Crystal & Symmetry & Case & Theory & Remark & Highest zone-center phonon [cm-1] \\
\hline
Hf4SnPbAs6 & I-42m & on the lattice of Hf4PbGeAs6 & PET-OMat-S (machine-learned potential) & without LO-TO splitting & 247 \\
Cs2MoOF5 & I4mm & -3.6% biaxial strain in the (001) plane, other dimensions held & PET-OMat-S+D3(BJ) (machine-learned potential) & without LO-TO splitting & 848 \\
La3SbAs2 & Immm & - & PBEsol & without LO-TO splitting & 165 \\
Ca2Co4B4ON & Cmmm & +2.4% uniaxial strain along [100], other dimensions held & CHGNet 0.3.0 (machine-learned potential) & without LO-TO splitting & 1051 \\
SrRuO3 & I4/mcm & -1% biaxial strain in the (110) plane & r²SCAN & without LO-TO splitting & 690 \\
Zr2Cd & I4/mmm & - & SG4 & without LO-TO splitting & 181 \\
Mn3Si4 & I4/mmm & - & PET-OMat-S (machine-learned potential) & without LO-TO splitting & 481 \\
W2TaMo3 & P2/m & - & SevenNet-0 (machine-learned potential) & without LO-TO splitting & 172 \\
tetragonal RbK4CuO2S & P4/mmm & - & r²SCAN & without LO-TO splitting & 642 \\
NaSrCdBi & F$\bar{4}$3m & - & PBEsol & without LO-TO splitting & 138 \\
InAl$_{5}$P$_{4}$As$_{2}$ & P3m1 & in the InAl$_{5}$P$_{4}$Sb$_{2}$ lattice & r²SCAN & without LO-TO splitting & 430 \\
Co$_{5}$Pd & P$\bar{3}$m1 & - & MEAM (force field) & without LO-TO splitting & 314 \\